Q: What does mBEEF give for cubic V2MoFe [F-43m] (remark: doubtful)?
A: The net magnetic moment μ is 0.3 μB/atom.

Q: What does DFT-PBEsol give for tetragonal TaFeNiAl [I-4m2]?
A: The net magnetic moment μ is 0.2 μB/atom.

Q: What does TM give for Pb2VO4 [I4/mmm]?
A: The net magnetic moment μ is 0.1 μB/atom.

Q: What does DFT (r2SCAN) give for trigonal SrCoO2 [P3121]?
A: The net magnetic moment μ is 0.8 μB/atom.